formula	symmetry	system	method	remark	result	measured
MnNi3Ga2	#164	spin-parallel state	PBEsol	-	total magnetic moment per atom 0.63 Bohr magnetons per atom	-
LaAu5	#216	-	r2SCAN	-	ΔEf -0.54 eV per atom	-
dilithium metasilicate	#36	uniaxial [010] strain of +2.4%	AM05	-	strain energy Es 1.939 meV atom⁻¹; uniaxial stress (tension positive) 2.305 GPa	-
Au2AlBO4	#82	-	SevenNet-l3i5 (machine-learned potential)	without LO-TO splitting	highest phonon wavenumber at q = 0 (without LO–TO splitting) 896 1/cm	-
CaAsO3	R-3	-	HLE17	-	strong-absorption onset (α = 10 μm⁻¹) 2.327 eV; R(589 nm) 23.75 %; refractive index at 589 nm 2.901; k (589 nm) 0.040; refractive index at 193 nm 2.299; k (193 nm) 0.968	-
LuScMn4C4	#22	-	HSE06	-	electronic density of states near the Fermi level (within about 0.2 eV) 0.266 states/eV per atom	-
UPTe	#129	-	PBEsol	-	ΔEf -0.62 eV per atom	-
beryllium silicon nitride	#29	-	r2SCAN+rVV10	doubtful: it includes the strain energy of another functional's geometry	ΔEf -1.39 eV per atom	-
ilmenite-type magnesium metasilicate	-	under biaxial strain of +3% in the (11-20) plane, other dimensions fixed	HSE06	-	calculated minimum direct band gap 7.486 eV; median optical excitation energy 14.93 eV; strain energy Es 21.84 meV atom⁻¹; direction-averaged in-plane stress σip (positive for tension) 12.89 GPa	unstrained MgSiO3 (enstatite, Pbca): band gap 8.8 eV (300 K, normal-incidence specular reflectance)
Hf2Ni3CuAl2	#156	-	HSE06	doubtful: it includes the strain energy of another functional's geometry	ΔEf -0.60 eV per atom	-
YGaO3	#99	in the BiGaO3 lattice	DD-RSH-CAM	-	calculated minimum direct band gap 6.222 eV	-
ordered In0.5Al0.5Te	#166	-	PBEsol	-	volume per atom 27.3 Å³/atom	-